Simulation summary

- Rb3LiTl4Cl8 (C2/m): r2SCAN+rVV10 average partial charge on rubidium by Bader partitioning 0.84 e, average partial charge on lithium by Bader partitioning 0.94 e, average partial charge on thallium by Bader partitioning 0.72 e, average partial charge on chlorine by Bader partitioning -0.80 e
- Ti3MgLa2Sr2O12 (P2_1/c, monoclinic): DFT (r2SCAN) ⟨V_Bader⟩(Sr) 15.4 Å3, ⟨V_Bader⟩(La) 17.6 Å3, ⟨V_Bader⟩(Mg) 4.3 Å3, ⟨V_Bader⟩(Ti) 6.7 Å3, ⟨V_Bader⟩(O) 12.6 Å3
- YZrSi2 (Pmc21): DFT (r2SCAN) reflectance at a wavelength of 450 nm 44 %, reflectance at a wavelength of 550 nm 44 %, reflectance at a wavelength of 633 nm 47 %, reflectance at a wavelength of 650 nm 48 %
- Sc2S3 (R-3m, rhombohedral): r2SCAN+rVV10 NN Sc–S separation 2.47 Å
- Rh5Mg6 (Immm, orthorhombic): DFT (r2SCAN) intraband plasma frequency 4.55 eV, square root of the mean-square Fermi velocity 5.36 ×10⁵ m/s, electrical resistivity times electron MFP 13.7 ×10⁻¹⁶ Ω m², ħω_p,min 3.89 eV, maximum plasma frequency 4.86 eV, best-axis ρλ 11.6 ×10⁻¹⁶ Ω m²
- CrCe2Na3S6 (C2/m, monoclinic): DFT (r2SCAN) E_f -1.7 eV/atom
- AmAg2KTe4 (I4mm, tetragonal): r2SCAN+rVV10 PDOS(EF) of silver 4d orbitals per eV per atom of Ag 0.046, PDOS(EF) of americium 6d orbitals per eV per atom of Am 0.096, PDOS(EF) of americium 5f orbitals per eV per atom of Am 2.24, PDOS(EF) of tellurium 5s orbitals per eV per atom of Te 0.015, PDOS(EF) of tellurium 5p orbitals per eV per atom of Te 0.30
- Sr6Cu2Sn7 (C2/m): DFT (r2SCAN) elastic stiffness C46 -6.4 GPa
- In2NiNa3O6 (C2/m, monoclinic): r2SCAN+U ⟨V_Bader⟩(Na) 7.8 Å3, ⟨V_Bader⟩(Ni) 8.1 Å3, ⟨V_Bader⟩(In) 11.7 Å3, ⟨V_Bader⟩(O) 13.9 Å3
- FeAsO4 (I-4, tetragonal): r2SCAN+U formation energy relative to the convex hull 46 meV/atom, ρ 3.03 g cm⁻³ [expt.: FeAsO4 (monoclinic, P21/c): density 4.32 g/cm³ (single crystal, specific gravity)]
- Al3PtSc3Si2 (P-62m, hexagonal): DFT (r2SCAN) average partial charge on scandium by Bader partitioning 1.51 e, average partial charge on platinum by Bader partitioning -4.12 e, average partial charge on aluminum by Bader partitioning 1.60 e, average partial charge on silicon by Bader partitioning -2.61 e
- Sn4IrLa2 (Amm2, orthorhombic): DFT (r2SCAN) average volume per atom 27 Å³/atom
- Cd5AuLi6 (Immm, orthorhombic): DFT (r2SCAN) average volume per atom 17 Å³/atom
- CdLaAsO (P4/nmm, tetragonal): DFT (r2SCAN) magnitude of the O quadrupole coupling constant 0.056 MHz, highest O NQR frequency 0.017 MHz
- CsC4O3N2H4I (P-1, triclinic): r2SCAN + SOC energy separation of the spin-split valence bands 0.00 meV, α (VB spin splitting) 0.00 eV Å, conduction band spin-splitting energy 0.00 meV, CB spin-splitting coefficient α 0.00 eV Å
- TiTaSi2Sb2 (P4mm): DFT (r2SCAN) ⟨V_Bader⟩(Ti) 10.5 Å3, ⟨V_Bader⟩(Ta) 15.2 Å3, ⟨V_Bader⟩(Si) 17.0 Å3, ⟨V_Bader⟩(Sb) 24.2 Å3
- NpOBr (P4/nmm, tetragonal): r2SCAN+rVV10 shifted to the HSE06 gap ordinary refractive index at 589 nm 2.37, RI at 589 nm (along c) 2.23
- In4As3P (P-43m, cubic): r2SCAN + SOC electronic band gap at the r2SCAN+SOC level 0.29 eV
- Y4Zn3Ga (R-3m): DFT (r2SCAN) elastic stiffness C11 130 GPa, elastic stiffness C12 39.4 GPa, elastic stiffness C13 31.2 GPa, elastic stiffness C33 137 GPa, elastic stiffness C44 36.7 GPa, elastic stiffness C14 -12.1 GPa
- CaNi4P2 (R-3m): DFT (r2SCAN) saturation magnetisation μ_0M_s 0.15 T, electron spin polarisation at εF -4 %
- Y3FeCo6Ni2 (R-3m): DFT (r2SCAN) Ni 3d orbital occupancy per atom 8.8, occupied Ni 3d band center relative to the Fermi level -2.04 eV
- ReRb2Br2Cl4 (I4/mmm, tetragonal): r2SCAN+rVV10 average partial charge on rubidium by Bader partitioning 0.87 e, average partial charge on rhenium by Bader partitioning 1.71 e, average partial charge on bromine by Bader partitioning -0.52 e, average partial charge on chlorine by Bader partitioning -0.60 e
- Zr2PuNa2S6 (C2/m, monoclinic): DFT (r2SCAN) N(EF) with SOC 0.34 per eV per atom
- Cs2TiTeS2 (Cmcm): r2SCAN+rVV10 density of states effective mass for electrons 3.7 m0, NC (300 K) 1.8e+20 cm^-3, CB1–CB2 separation 0.42 eV, hole mass 0.89 m0, hole density-of-states effective mass 1.3 m0, effective valence band density of states (300 K) 3.7e+19 cm^-3